According to r²SCAN, Pb on the Ga site (Pb_Ga) (2-fold site) in SrNi2Ga9 (No. 191) (1 in 18) has a lattice constant c of 3.955 Å and a volumetric strain based on volume per atom of 4.812 %.

At the BEEF-vdW level, chalcopyrite CuGaTe2 (No. 122) shows a calculated largest energy gap near the Fermi level of 0.395 eV and a calculated E_gap (HOMO-LUMO) of 0.395 eV. In experiments on CuGaTe2 (I-42d), the band gap is 1.23 eV (chalcopyrite).

According to OFR2, the (001) surface of Sn2HgBi2 (P-1) (17.2 Å film) has a calculated VBM–CBM gap of 0.00 eV.

According to DD-PBE0, a neutral W-on-Na antisite defect (W_Na) (site 2 of 3) in Na3LiWO5 (No. 2) (40-atom cell) has a calculated E_gap (HOMO-LUMO) of 3.180 eV and a net μ_spin per cell of 1 μ_B.